## wurtzite-type Al0.75Sc0.25N containing Hf at 6.25% of cation sites and charge-balancing cation vacancies at 2.08% of cation sites, (0001)-oriented film at +2% epitaxial strain, biaxial, one Al32Sc12Hf3N48 special quasirandom structure, uniform switching through the hexagonal layered (h-BN-type) phase
HSE06 on r2SCAN+rVV10 geometries results
remark: not checked against measurements
switching barrier E_b: 100.4 meV per formula unit

## wurtzite AlN carrying Hf on the cation sublattice at 2.08% site occupancy and C on the anion sublattice at 2.08% site occupancy, 0 GPa, one Al47HfCN47 quasirandom supercell, lowest of the unconstrained ferroelectric switching paths found, 48 formula units
DFT (r2SCAN) results
remark: not checked against measurements
switching barrier E_b: 82.4 meV per formula unit

## zinc- and zirconium-codoped wurtzite AlN, with 16.7% and 16.7% of cation sites occupied, respectively, (0001)-oriented film at -1% epitaxial strain, biaxial, one Al32Zn8Zr8N48 special quasirandom structure, uniform switching through the hexagonal layered (h-BN-type) phase
DFT (LDA) results
remark: not checked against measurements
switching barrier E_b: 349.4 meV per formula unit
energy offset of the reversed-polarization state from the starting state, without dopant migration: -8.4 meV per formula unit
half of the polarisation reversal 2P_s along the c-axis: 125.4 μC/cm2

## wurtzite GaN with Mg on 8.33% of the cation sites and Ti on 8.33% of the cation sites, (0001) film at 0% biaxial strain, one quasi-random Ga40Mg4Ti4N48 cell, uniform polarization reversal through the layered hexagonal structure
HSE06 on r2SCAN+rVV10 geometries results
remark: not checked against measurements
switching barrier E_b: 461.2 meV per formula unit

## polar orthorhombic (Pca21) Hf0.5Zr0.5O2 with Be on 3.12% of the cation sites and compensating vacancies on 1.56% of the O sites, (111) film at 0% biaxial strain, one quasi-random Zr16Hf15BeO63 cell, uniform polarization reversal with the polar and spacer layers swapping roles
r2SCAN+rVV10 results
remark: not checked against measurements
switching barrier E_b: 51.1 meV per formula unit
energy offset of the reversed-polarization state from the starting state, without dopant migration: 4.5 meV per formula unit
half of the polarisation reversal 2P_s along the c-axis: 47.4 μC/cm2
out-of-plane spontaneous polarization: 27.6 μC/cm2

## polar orthorhombic (Pca21) ZrO2 with Y on 12.5% of the cation sites and W on 6.25% of the cation sites, 0 GPa, one Zr26Y4W2O64 quasirandom supercell, lowest of the unconstrained ferroelectric switching paths found, 32 formula units
DFT (LDA) results
remark: not checked against measurements; the path passes a structure below both polar states
switching barrier E_b: 18.6 meV per formula unit

## polar orthorhombic (Pca21) Hf0.5Zr0.5O2 with Y on 12.5% of the cation sites and Mo on 6.25% of the cation sites, zero external stress, single Hf13Zr13Y4Mo2O64 SQS cell, concerted ferroelectric switching via tetragonal geometry
DFT (r2SCAN) results
remark: not checked against measurements; the tetragonal structure is distorted
switching barrier E_b: 22.5 meV per formula unit
energy offset of the reversed-polarization state from the starting state, without dopant migration: 1.6 meV per formula unit
half of the polarisation reversal 2P_s along the c-axis: 42.8 μC/cm2

## wurtzite AlN with Zn on 8.33% of the cation sites and Ti on 8.33% of the cation sites, (0001) film at -2% biaxial strain, one quasi-random Al40Zn4Ti4N48 cell, uniform polarization reversal through the layered hexagonal structure
DFT (PBEsol) results
remark: not checked against measurements
switching barrier E_b: 470.7 meV per formula unit
energy offset of the reversed-polarization state from the starting state, without dopant migration: 3.8 meV per formula unit
half of the polarisation reversal 2P_s along the c-axis: 140.0 μC/cm2

## Pca2₁ HfO2:N (3.12% anion-site substitution, 1.56% of O sites vacant for charge compensation), (001) orientation, -2% equibiaxial strain, Hf32O61N2 simulation cell, homogeneous P reversal via Pbcm, O traversing the metal-ion planes
HSE06 on r2SCAN+rVV10 geometries results
remark: not checked against measurements
switching barrier E_b: 174.9 meV per formula unit

## polar orthorhombic (Pca21) HfO2 with Sc on 6.25% of the cation sites and compensating vacancies on 1.56% of the O sites, (111) film at 0% biaxial strain, one quasi-random Hf30Sc2O63 cell, lowest unconstrained path found for polarization reversal in 32 formula units
DFT (PBEsol) results
remark: not checked against measurements
switching barrier E_b: 39.7 meV per formula unit

## wurtzite AlN with Ga on 4.17% of the cation sites and Lu on 4.17% of the cation sites, stress-free, one quasi-random Al44Ga2Lu2N48 cell, lowest unconstrained path found for polarization reversal in 48 formula units
DFT (LDA) results
remark: not checked against measurements
switching barrier E_b: 89.7 meV per formula unit

## cerium-doped HfO2 in the polar Pca2_1 phase, Ce on 12.5% of cation sites, (111) film, 0% biaxial strain, Hf28Ce4O64 SQS cell, homogeneous polarization switching via Pbcm with O crossing the cation planes
DFT (r2SCAN) results
remark: not checked against measurements
switching barrier E_b: 176.6 meV per formula unit
energy offset of the reversed-polarization state from the starting state, without dopant migration: -0.2 meV per formula unit
half of the polarisation reversal 2P_s along the c-axis: 72.6 μC/cm2

## polar orthorhombic (Pca21) ZrO2 with Mg on 6.25% of the cation sites and Mo on 6.25% of the cation sites, stress-free, single Zr28Mg2Mo2O64 special quasirandom structure, collective polarization reversal through the Pbcm intermediate with oxygen crossing the cation planes
DFT (PBEsol) results
remark: not checked against measurements
switching barrier E_b: 115.7 meV per formula unit
energy offset of the reversed-polarization state from the starting state, without dopant migration: 3.4 meV per formula unit
half of the polarisation reversal 2P_s along the c-axis: 68.3 μC/cm2

## polar orthorhombic ZrO2 (space group 29) with cation-site Ba at 6.25% and compensating O vacancies on 3.12% of the O sublattice, (111) layer, -2% biaxial strain, one quasi-random Zr30Ba2O62 structure, lowest polarization-inversion path found with no constraint on the path, 32 formula units
DFT (PBEsol) results
remark: not checked against measurements; the path passes a structure below both polar states
switching barrier E_b: 19.4 meV per formula unit

## orthorhombic (oIII, Pca2_1) Hf0.5Zr0.5O2 with 1.56% of its oxygen sites left vacant without charge compensation, (111)-oriented film at +2% epitaxial strain, biaxial, one Hf16Zr16O63 special quasirandom structure, uniform switching through the t-phase
HSE06 on r2SCAN+rVV10 geometries results
remark: not checked against measurements
switching barrier E_b: 44.7 meV per formula unit

## Ca-doped wurtzite ZnS with Ca on 8.33% of cation sites, zero stress, one Zn44Ca4S48 SQS supercell, coherent switching path through the planar layered-hexagonal structure
HSE06 on r2SCAN+rVV10 geometries results
remark: not checked against measurements
switching barrier E_b: 281.0 meV per formula unit